{"compound": "single Co adatom on hydroxylated monoclinic HfO2(-111), with 2.3 terminal OH and 2.3 bridging OH per nm²", "system": "non-reacted adsorption configuration", "method": "r²SCAN+rVV10", "remark": "this method missed its lab check", "E_bind vs. free atom (> 0 if bound) [eV]": 2.10}